First-principles data

compound, space group, case, functional, remark, result
TmBi2O4I, P4/mmm, (001) surface, r²SCAN+rVV10, 4f levels left out, semilocal electron affinity 4.98 eV; semilocal ionisation energy 6.83 eV
PrBeN, Cmcm, -, r2SCAN, -, volume 15.8 Å³/atom
NiGa7Al24N32, Cm, (110) facet, r2SCAN, -, surface energy 2.30 J/m2
Ga2TeS2, I41md, (211) facet, r²SCAN+rVV10, may be polar, surface energy 0.71 J/m2
Al4SnC4, P63mc, -, r2SCAN, -, volume 12.5 Å³/atom
Y4GaN3, P63/mmc, -, r2SCAN, -, elongation of the equilibrium shape 1.15; flatness of the equilibrium shape 1; share of the equilibrium shape on its main form of face 36 %; mean surface energy of the equilibrium shape 1.531 J/m²; formation energy of a 5 nm particle -1.373 eV per atom; sphericity of the equilibrium shape 0.96
BiIn3Te4, I4/mmm, (001) facet, r2SCAN, "on the InTe side of (001), O next to In, H to Te", barrier to splitting adsorbed H2O in r2SCAN 1.22 eV; barrier to splitting gaseous H2O in r2SCAN 0.95 eV; energy of H2O's fragments side by side in r2SCAN 0.93 eV; transition-state energy for splitting H2O in r2SCAN 0.951 eV
La3Zn4Si4, Immm, -, r²SCAN+rVV10, -, bulk modulus 89 GPa
Hf2TiN, Immm, (010) surface, r²SCAN+rVV10, -, surface energy 2.26 J/m2
AgCuGa2O4, P-6m2, (11-20) facet, r2SCAN, -, surface energy 1.14 J/m2
Hg8Cd7CrTe8S8, P1, anion: S, r²SCAN+rVV10, -, energy of hydrolysis to H2S -0.22 eV per H₂O
Hf2C, R-3m, "(0001) facet, slab: large", r2SCAN, -, adsorption energy of H by r2SCAN -1.563 eV